DFT results

A C atom (bonded to 3 H and N; one of 6 alike) of intact adsorbed Al(NMe2)3 on clean (0001) face of Al₂O₃ in the alpha phase (areal coverage of 0.73 per square nanometer) was studied in HSE06 ΔSCF on r2SCAN+rVV10 geometries (remark: not checked against measurements; partly dissociated, with a bond stretched by over 18%), where its core-level C 1s binding-energy shift (relative to C bonded to 3 H and N in gaseous Al(NMe2)3) equals -0.44 eV.

Within HSE06 ΔSCF on r2SCAN+rVV10 geometries, a C atom (in C12H10Co2O6; bonded to H, C and 2 Co) of reacted dicobalt hexacarbonyl tert-butylacetylene (rearranged) on clean m-ZrO₂(1̄11) (areal coverage of 0.75 per square nanometer) (remark: not checked against measurements; other products may be lower) is found to have a core-level C 1s binding-energy shift (relative to C bonded to H, C and 2 Co in gaseous CCTBA) of -0.24 eV.